Calculated properties

α-quartz SiO2, boron–vacancy complex (B_Si–V_O), μ_tot(q = +1) = 0 μB, μ_tot(q = 0) = 1 μB, q = +1 in a metastable atomic configuration / HISS (remark: such values missed their lab check) / reorganization energy in charge state +1, from the optimized geometry of charge state 0: 2.35 eV / Huang–Rhys factor S for relaxation in charge state +1 from the geometry of charge state 0: 59 / effective mode energy in charge state +1, one-dimensional +1/0 configuration coordinate: 36 meV / reorganization energy in charge state 0, from the optimized geometry of charge state +1: 3.08 eV / Huang–Rhys factor S for relaxation in charge state 0 from the geometry of charge state +1: 57 / effective mode energy in charge state 0, one-dimensional +1/0 configuration coordinate: 51 meV
diamond cubic Si, carbon–copper complex (C_Si–Cu_i), μ_tot(q = 0) = 1 μB, μ_tot(q = -1) = 0 μB, q = 0 in a metastable atomic configuration / DFT (r2SCAN) (remark: one charge is never the lowest (negative U); the pair isn't bound at some charges; such values missed their lab check) / reorganization energy in charge state 0, from the optimized geometry of charge state -1: 0.40 eV / reorganization energy in charge state -1, from the optimized geometry of charge state 0: 0.29 eV
monoclinic HfO2, interstitial boron atom, μ_tot(q = +2) = 1 μB, μ_tot(q = +1) = 0 μB, q = +2 in a metastable atomic configuration / DFT (r2SCAN) (remark: one charge is never the lowest (negative U); such values missed their lab check) / reorganization energy in charge state +2, from the optimized geometry of charge state +1: 1.36 eV / Huang–Rhys factor S for relaxation in charge state +2 from the geometry of charge state +1: 35 / effective mode energy in charge state +2, one-dimensional +2/+1 configuration coordinate: 34 meV / reorganization energy in charge state +1, from the optimized geometry of charge state +2: 1.33 eV / Huang–Rhys factor S for relaxation in charge state +1 from the geometry of charge state +2: 33 / effective mode energy in charge state +1, one-dimensional +2/+1 configuration coordinate: 35 meV
beta-Si3N4, substitutional arsenic on the silicon site, total magnetic moment 0 μB for q = +1 and 1 μB for q = 0 / hybrid DFT (HSE06) (remark: one charge is never the lowest (negative U); such values missed their lab check) / reorganization energy in charge state +1, from the optimized geometry of charge state 0: 1.60 eV / Huang–Rhys factor S for relaxation in charge state +1 from the geometry of charge state 0: 27 / effective mode energy in charge state +1, one-dimensional +1/0 configuration coordinate: 55 meV / reorganization energy in charge state 0, from the optimized geometry of charge state +1: 1.39 eV / Huang–Rhys factor S for relaxation in charge state 0 from the geometry of charge state +1: 25 / effective mode energy in charge state 0, one-dimensional +1/0 configuration coordinate: 51 meV
4H-SiC (P63mc, no. 186), vacancy–vacancy complex (V_C–V_C), both on k sites of C, spin moment 0 μB in charge state 0 and 1 μB in charge state -1 / DFT (r2SCAN) (remark: such values missed their lab check) / reorganization energy in charge state 0, from the optimized geometry of charge state -1: 0.43 eV / Huang–Rhys factor S for relaxation in charge state 0 from the geometry of charge state -1: 10 / effective mode energy in charge state 0, one-dimensional 0/-1 configuration coordinate: 36 meV / reorganization energy in charge state -1, from the optimized geometry of charge state 0: 0.39 eV / Huang–Rhys factor S for relaxation in charge state -1 from the geometry of charge state 0: 9.5 / effective mode energy in charge state -1, one-dimensional 0/-1 configuration coordinate: 35 meV
α-Al2O3 (R-3c), interstitial C, net spin 0 μB at charge +4 and 1 μB at charge +3, in a metastable form at charge +3 / DD-r2SCAN (remark: the same atoms are lower as another defect; an unsure charge correction; such values missed their lab check) / reorganization energy in charge state +4, from the optimized geometry of charge state +3: 2.12 eV / Huang–Rhys factor S for relaxation in charge state +4 from the geometry of charge state +3: 43 / effective mode energy in charge state +4, one-dimensional +4/+3 configuration coordinate: 44 meV / effective mode energy in charge state +3, one-dimensional +4/+3 configuration coordinate: 45 meV / full width at half maximum of the emission band at 0 K for hole capture at charge +3: 0.80 eV
wurtzite GaN (P63mc), interstitial Ti, net spin 1 μB at charge +3 and 2 μB at charge +2 / hybrid DFT (HSE06) (remark: such values missed their lab check) / reorganization energy in charge state +3, from the optimized geometry of charge state +2: 0.79 eV / reorganization energy in charge state +2, from the optimized geometry of charge state +3: 1.06 eV
InGaZnO4 (P2/m), Hg on Ga's site, with its cations ordered, net spin 0 μB at charge +1 and 1 μB at charge 0 / hybrid DFT (HSE06) (remark: such values missed their lab check) / reorganization energy in charge state +1, from the optimized geometry of charge state 0: 0.68 eV / Huang–Rhys factor S for relaxation in charge state +1 from the geometry of charge state 0: 14 / effective mode energy in charge state +1, one-dimensional +1/0 configuration coordinate: 39 meV / reorganization energy in charge state 0, from the optimized geometry of charge state +1: 0.82 eV / Huang–Rhys factor S for relaxation in charge state 0 from the geometry of charge state +1: 18 / effective mode energy in charge state 0, one-dimensional +1/0 configuration coordinate: 39 meV